With DFT-r2SCAN, we obtain for Y6Cu2In (Immm, no. 71) a volume of 26.7 Å3/atom.
Calculations on Fr2NpS4 (I4/mmm, no. 139) with r2SCAN+rVV10 yield a volume of 33.5 Å3/atom.
Calculations on AgMn3Cr8S16 (R3m, no. 160) with DFT-r2SCAN yield a volume of 18.6 Å3/atom.
Calculations on YScCu2 (Amm2, no. 38) with DFT-r2SCAN yield a volume of 19.6 Å3/atom.
With DFT-r2SCAN, we obtain for CeGdCu2O2Te2 (P4mm) a volume of 19.5 Å3/atom.
With r2SCAN+rVV10, we obtain for C12H14O2S (P21, no. 4) a volume of 8.8 Å3/atom.
Calculations on CsNpPuO6 (C2/m) with DFT-r2SCAN yield a volume of 19.0 Å3/atom.
Calculations on LiAcOBr2 (P4/nmm, no. 129) with DFT-r2SCAN yield a volume of 23.6 Å3/atom.
Calculations on Ca2InGa2 (Cmmm, no. 65) with DFT-r2SCAN yield a volume of 24.4 Å3/atom.
With r2SCAN+rVV10, we obtain for LaAgBiSb (P4/nmm, no. 129) a volume of 27.3 Å3/atom.
Calculations on VRhIr6 (P4/mmm, no. 123) with DFT-r2SCAN yield a volume of 13.9 Å3/atom.
With DFT-r2SCAN, we obtain for TaPd2Au (Pmmm, no. 47) a volume of 16.0 Å3/atom.